DFT results

* AgAuS (space group #63), -0.75% biaxial strain in the (001) plane: DFT-PBEsol distance from Ag to its farthest first-shell neighbor 2.423 Å
* GeSiN2O (space group Cm), -1% biaxial strain in the (001) plane: PET-OMat-S (machine-learned potential) V/N 13.0 Å³/atom
* Al$_4$AsSb$_3$ (space group #160), +2% biaxial strain in the (0001) plane: PBE0 calculated minimum direct band gap 1.517 eV
* 3R graphite (carbon): r²SCAN+rVV10 (remark: without LO-TO splitting) ω$_{max}$(Γ) 1590 cm^-1; vs experiment: C (diamond, Fd-3m): highest zone-centre phonon = 1332 cm⁻¹ (single crystal, T2g, Raman)
* GeSi3O8 (space group P2/m), +2% biaxial strain in the (010) plane, other dimensions held: rigid-ion Morse (force field) energy relative to the unstrained structure 11.86 meV/atom, half-trace of the in-plane stress tensor (compression negative) 10.28 GPa
* GeSiTi$_2$V$_2$ (space group #99): DFT-PBEsol density of states within about 0.2 eV of the Fermi energy 0.557 states/eV per atom
* KLaNbO$_6$Zr (space group #216), at 2.5 GPa: r²SCAN+rVV10 density of states within about 0.2 eV of the Fermi energy 0.241 states/eV per atom
* MoN$_2$O$_2$Y$_2$ (space group #187), at 2.5 GPa: DFT-PBE V/N 13.6 Å³/atom